Computed values

Calculations on an O atom (bonded to 1 Ga and 3 Zn; 2.84 Å from the defect) at an O vacancy holding one H (charge +1; as H on metal; the missing O was bonded to 3 In and 1 Ga; nearest metals In at 2.1 Å, In at 2.2 Å, Ga at 2.3 Å, In at 2.3 Å and Ga at 3.3 Å) in amorphous InGaZnO<sub>4</sub> with DFT (r2SCAN) (remark: not checked against measurements; a learned potential made the glass; without the cell's charged background, about 0.2 eV higher per unit of positive charge; with the core hole its sign may differ) yield an O 1s XPS binding energy shift (initial-state approximation) referenced to the mean of all O sites in the defect-free film of 0.33 eV and an O 1s binding energy shift in the initial-state approximation, relative to the same atom without the defect of -0.13 eV.